{"formula": "a-InGaZnO₄ (low density, 5.24 g/cc)", "case": "In atom (with a share of the trapped electrons; neighbours O at 2.11, 2.15 and 2.18 Å; nearest metal Zn at 2.60 Å; 2.73 Å from the defect) at interstitial H (charge -1; as a hydroxyl; nearest metals Ga at 2.5 Å, Zn at 2.5 Å, In at 2.7 Å, Zn at 3.0 Å and In at 3.1 Å)", "xc": "LAK ΔSCF on r2SCAN geometries", "remark": "not checked against measurements; a learned potential made the glass; it may ionize in a larger cell; metals trap two of the electrons, and in HSE06 such forms are almost never as stable as charge +1; includes a lasting rearrangement of the glass; without the cell's charged background, about 0.2 eV higher per unit of positive charge", "XPS chemical shift ΔEb of the In 3d level relative to its mean in the defect-free film [eV]": -0.68}